{"formula": "Sb2Se2Te", "sg": "R3m", "case": "Na substituting for Sb (next to 6 Se), 1 in 14", "xc": "HISS", "calculated widest gap in the density of states around EF [eV]": 0.754, "calculated highest occupied to lowest unoccupied eigenvalue gap [eV]": 0.000}
{"formula": "SrCaSn2O6", "sg": "Pmn2_1, No. 31", "case": "substitutional Ge impurity at the Sn site, 1 in every 8 substituted", "xc": "DD-r2SCANH", "calculated widest gap in the density of states around EF [eV]": 4.909, "calculated highest occupied to lowest unoccupied eigenvalue gap [eV]": 4.909}
{"formula": "AlBN2", "sg": "P-4m2, No. 115", "case": "neutral missing B atom, 32-site supercell", "xc": "HSE06", "remark": "doubtful: a hybrid seldom loses a moment, so this one has probably kept a false state from its start", "calculated widest gap in the density of states around EF [eV]": 2.024, "calculated highest occupied to lowest unoccupied eigenvalue gap [eV]": 0.000, "total spin moment per cell [μB]": 0.000, "maximum atom-resolved spin moment [μB]": 0.000}
{"formula": "stannite Cu2CdSiTe4", "sg": "I-42m", "case": "Bi substituting for Cu, 1 in 8", "xc": "optPBE-vdW", "calculated widest gap in the density of states around EF [eV]": 0.239, "calculated highest occupied to lowest unoccupied eigenvalue gap [eV]": 0.000}
{"formula": "LiHSe", "sg": "Cc, No. 9", "case": "substitutional S impurity at the Se site, 1 in every 24 substituted", "xc": "HISS", "calculated widest gap in the density of states around EF [eV]": 4.282, "calculated highest occupied to lowest unoccupied eigenvalue gap [eV]": 4.282}
{"formula": "anatase TiO2", "sg": "I4_1/amd, No. 141", "xc": "HISS", "calculated widest gap in the density of states around EF [eV]": 4.534, "calculated highest occupied to lowest unoccupied eigenvalue gap [eV]": 4.534, "experimental value": "band gap = 3.2 eV (anatase, bulk)"}
{"formula": "Ga4GeSb2Se", "sg": "I-42m, No. 121", "xc": "r²SCAN", "calculated widest gap in the density of states around EF [eV]": 0.333, "calculated highest occupied to lowest unoccupied eigenvalue gap [eV]": 0.333}
{"formula": "Sr2GeO4", "sg": "P2_1/c, No. 14", "case": "substitutional Ga impurity at the Ge site, 1 in every 4 substituted", "xc": "TM", "calculated widest gap in the density of states around EF [eV]": 2.575, "calculated highest occupied to lowest unoccupied eigenvalue gap [eV]": 0.935}
{"formula": "SiN2", "sg": "Pa-3", "case": "Pt substituting for Si, 1 in 8", "xc": "GW (G₀W₀@r2SCAN)", "calculated widest gap in the density of states around EF [eV]": 5.119, "calculated highest occupied to lowest unoccupied eigenvalue gap [eV]": 5.119}
{"formula": "Li2InGaS4", "sg": "I-4, No. 82", "case": "substitutional Ge impurity at the In site, 1 in every 4 substituted", "xc": "LMBJ", "calculated widest gap in the density of states around EF [eV]": 2.102, "calculated highest occupied to lowest unoccupied eigenvalue gap [eV]": 0.333}
{"formula": "KSrBr3", "sg": "R-3, No. 148", "xc": "PBEsol+SOC", "calculated widest gap in the density of states around EF [eV]": 4.331, "calculated highest occupied to lowest unoccupied eigenvalue gap [eV]": 4.331}
{"formula": "MgZn3Si2O8", "sg": "Imm2, No. 44", "xc": "HSE06", "calculated widest gap in the density of states around EF [eV]": 4.296, "calculated highest occupied to lowest unoccupied eigenvalue gap [eV]": 4.296}
{"formula": "Zr3GeO8", "sg": "I-42m", "case": "Mn substituting for Ge, 1 in 4", "xc": "HSE06", "calculated widest gap in the density of states around EF [eV]": 2.916, "calculated highest occupied to lowest unoccupied eigenvalue gap [eV]": 2.916, "total spin moment per cell [μB]": 3, "maximum atom-resolved spin moment [μB]": 2.902}
{"formula": "BaTiAs2O8", "sg": "C2/m", "case": "neutral O vacancy (site 2 of 3), 36-atom cell", "xc": "HSE06", "calculated widest gap in the density of states around EF [eV]": 3.971, "calculated highest occupied to lowest unoccupied eigenvalue gap [eV]": 3.971}
{"formula": "M-type LuTaO4", "sg": "C2/c", "case": "P substituting for O (3-fold site), 1 in 16", "xc": "r2SCAN+D3(BJ)-ATM", "remark": "doubtful", "calculated widest gap in the density of states around EF [eV]": 1.387}
{"formula": "GeSiO4", "sg": "Pmmm, No. 47", "case": "substitutional Cl impurity at the O site (next to 3 Ge), 1 in every 32 substituted", "xc": "HSE06", "calculated widest gap in the density of states around EF [eV]": 4.285, "calculated highest occupied to lowest unoccupied eigenvalue gap [eV]": 0.000}